Sr₃Sn₂ in P4₃2₁2, No. 96 by r2SCAN -> mean Bader charge (Sr) 1.28 e, mean Bader charge (Sn) -1.91 e
Sc₃HfC₂Se₂ in P3m1, No. 156 by r2SCAN -> mean Bader charge (Sc) 1.72 e, mean Bader charge (Hf) 1.95 e, mean Bader charge (C) -2.22 e, mean Bader charge (Se) -1.33 e